* a-InGaZnO<sub>4</sub> at a low density of 5.24 g/cm³, O atom (of a hydroxyl; neighbours Ga at 1.93 Å (which has 4 O), In at 2.36 Å (6 O), Zn at 2.44 Å (5 O); H at 0.967 Å; 0.97 Å from the defect) at interstitial H (charge +1; as a hydroxyl; nearest metals Ga at 2.5 Å, Zn at 2.7 Å, In at 2.9 Å, Ga at 3.0 Å and In at 3.0 Å): r2SCAN (remark: not checked against measurements; a learned potential made the glass; without the cell's charged background, about 0.2 eV higher per unit of positive charge; with the core hole its sign may differ) initial-state O 1s binding energy relative to the average for oxygen in the defect-free film 1.23 eV, initial-state contribution to the O 1s binding energy shift, referenced to the same atom with no defect present 1.69 eV